Calculated properties

1. Zr2CoNiIn [Cmmm]: DFT-LDA (remark: doubtful: it includes the strain energy of another functional's geometry) energy of formation -0.51 eV per atom